{"formula": "CaMg5Se6", "sg": "C2/m", "xc": "r²SCAN", "elastic stiffness constant C44 [GPa]": 41.4, "elastic stiffness constant C55 [GPa]": 43.0, "elastic stiffness constant C66 [GPa]": 41.6, "elastic stiffness constant C15 [GPa]": -0.1, "elastic stiffness constant C25 [GPa]": -0.6, "elastic stiffness constant C35 [GPa]": -0.5}
{"formula": "Sr2ZnGa7", "sg": "P-4m2", "xc": "r²SCAN", "elastic stiffness constant C11 [GPa]": 86.7, "elastic stiffness constant C12 [GPa]": 43.7, "elastic stiffness constant C13 [GPa]": 38.3, "elastic stiffness constant C33 [GPa]": 115, "elastic stiffness constant C44 [GPa]": 24.7, "elastic stiffness constant C66 [GPa]": 35.3}
{"formula": "La3Rh2Cu2Ge2Si2", "sg": "Immm", "xc": "r²SCAN", "elastic stiffness constant C11 [GPa]": 170, "elastic stiffness constant C12 [GPa]": 69.9, "elastic stiffness constant C13 [GPa]": 76.4, "elastic stiffness constant C22 [GPa]": 203, "elastic stiffness constant C23 [GPa]": 69.8, "elastic stiffness constant C33 [GPa]": 178}
{"formula": "Hf2ZrS6", "sg": "C2/m", "xc": "r2SCAN+rVV10", "elastic stiffness constant C11 [GPa]": 45.6, "elastic stiffness constant C12 [GPa]": 18.9, "elastic stiffness constant C13 [GPa]": 43.9, "elastic stiffness constant C22 [GPa]": 145, "elastic stiffness constant C23 [GPa]": 19.0, "elastic stiffness constant C33 [GPa]": 62.8}